Compound & Symmetry & Case & Functional & Remark & DOS near E$_{F}$ (about ±0.2 eV) [states/eV per atom] & Spin polarisation of the electronic states near the Fermi level [%] & Largest on-site spin moment [Bohr magnetons] \\
\hline
MnFeCo6 & P4/mmm & +0.8% biaxial strain in the (110) plane & DFT (PBE) & doubtful & 1.195 & -52.28 & 2.581 \\